formula & symmetry & system & functional & remark & result & measured \\
\hline
(100)-oriented CsCuF$_3$ surface & No. 127 & thickness t = 12.9 Å & GGA-PBEsol & - & net magnetic moment μ 0.04 μB per atom & - \\
MgSb$_2$F$_8$ & - & neutral Sb vacancy defect (Vac$_{Sb}$) in a sheet, 33-atom host supercell & r²SCAN & - & net spin magnetic moment per cell 1 μ_B; largest on-site spin moment 0.493 μ_B & - \\
Zr$_2$WCr$_3$ & No. 166 & - & TM & - & DOS within ~0.4 eV of E$_F$ 0.756 states/eV per atom & - \\
SrMg$_2$Au$_4$Al & No. 166 & neutral Al self-interstitial (Al$_{i}$), 32-atom host supercell & r²SCAN & - & DOS within ~0.4 eV of E$_F$ 0.320 states/eV per atom & - \\
(101)-oriented CdSe surface & No. 136 & thickness t = 11.2 Å & HSE06 & - & theoretical minimum direct band gap 2.184 eV & bulk CdSe (hexagonal, P63mc): band gap = 1.74 eV \\
V4O2HF7 & P1 & - & GGA-PBEsol & doubtful: two programs disagree under PBEsol & hole effective mass m$_h$* harmonically averaged over directions 4.997 mₑ & - \\
Pt$_2$AuGa$_2$ & No. 127 & - & MS-B86bl & doubtful: it includes the strain energy of another functional's geometry & formation energy -0.51 eV per atom & - \\
BaNiSb & No. 198 & - & HISS & - & DOS within ~0.4 eV of E$_F$ 0.493 states/eV per atom & - \\
YInSe$_3$ & No. 156 & neutral In vacancy defect (Vac$_{In}$), 35-atom host supercell & LDA & doubtful & net spin magnetic moment per cell 0.229 μ_B; largest on-site spin moment 0.058 μ_B & - \\
(11$\bar{2}$0)-oriented Ti$_6$NO$_2$ surface & No. 162 & thickness t = 7.7 Å & MGGAC & - & work function φ 3.65 eV & - \\
Ga6P5As & P31m & (10-10) surface, 5.8 Å film & HISS & - & theoretical minimum direct band gap 2.378 eV & - \\
BaIn2As2 & P2/m & Se substituting for As (site 2 of 4), 12.5% Se & HSE06 & - & theoretical largest energy gap near the Fermi level 0.239 eV; theoretical E$_{LUMO}$ − E$_{HOMO}$ 0.000 eV & - \\
MgY3Pd2CuAl2 & Amm2 & - & vdW-DF-C09 & - & theoretical band gap 0.00 eV & - \\
cristobalite-type GeO$_2$ & No. 92 & Na dopant on a Ge site (Na$_{Ge}$), on 1 of 8 sublattice sites & DD-PBE0 & - & theoretical largest energy gap near the Fermi level 5.356 eV; theoretical E$_{LUMO}$ − E$_{HOMO}$ 5.356 eV; net spin magnetic moment per cell 1 μ_B; largest on-site spin moment 0.462 μ_B & undoped GeO2 (rutile, P42/mnm): optical gap = 5.35 eV (direct-allowed transition) \\
La3TiSb5 & P63/mcm & Zr substituting for Ti, 1 in 4 & r2SCAN+rVV10 & - & DOS within ~0.4 eV of E$_F$ 0.304 states/eV per atom & - \\
YFeSi & P4/nmm & (100) surface, 12.0 Å film & PET-OMat-S (machine-learned potential) & - & specific surface energy 1.60 J m-2 & - \\
CsFe2Se3 & Cmcm & (110) surface, 14.8 Å film & r²SCAN & doubtful: it includes the strain energy of another functional's geometry & specific surface energy 0.09 J m-2 & - \\
(110)-oriented Co$_5$GeSi$_4$ surface & No. 83 & thickness t = 4.5 Å & r²SCAN & - & DOS within ~0.2 eV of E$_F$ 0.829 states/eV per atom & - \\
TiCu$_2$ & No. 194 & Zn dopant on a Cu site (Zn$_{Cu}$) (site 1 of 2), on 1 of 24 sublattice sites & GGA-PBEsol & - & DOS within ~0.4 eV of E$_F$ 1.037 states/eV per atom; spin polarization ratio near the Fermi energy 24.78 %; net spin magnetic moment per cell 15.58 μ_B; largest on-site spin moment 0.961 μ_B & - \\
CaHgBr$_2$ & No. 166 & - & HSE12s+SOC & - & theoretical minimum direct band gap 3.748 eV; hole effective mass m$_h$* harmonically averaged over directions 1.379 mₑ & - \\
Ta4FeRh & P4/mcc & - & SevenNet-0 (machine-learned potential) & without LO-TO splitting & maximum zone-center phonon frequency (no LO-TO splitting) 233 cm-1 & - \\
Ti$_4$Hf$_2$Ir$_4$Co$_2$AlGa$_3$ & No. 42 & - & PET-OMat-S (machine-learned potential) & - & Hill shear modulus 49.03 GPa; E$_{Hill}$ 133.8 GPa; maximum zone-centre vibrational frequency of the computational cell 363.9 cm-1; formation energy referenced to the P$\bar{4}$m2 phases of Ti$_2$HfIr$_2$CoAl$_2$ and Ti$_2$HfIr$_2$CoGa$_2$ -0.876 meV atom⁻¹; Poisson's ratio (Hill) 0.364; v$_L$ (polycrystal) 4.490 km/s & - \\
(100)-oriented Pb$_2$SeTe surface & No. 31 & thickness t = 4.5 Å & HSE06 & - & ionisation energy 5.11 eV & - \\
Mo2Ru3Co2 & P3m1 & Ti substituting for Mo (site 1 of 4), 25% Ti & GGA-PBEsol & - & unit cell dimension a 2.698 Å; c-axis length 29.32 Å; average distance from the impurity site to the 12 nearest atoms 2.670 Å; volumetric strain based on volume per atom -0.020 % & - \\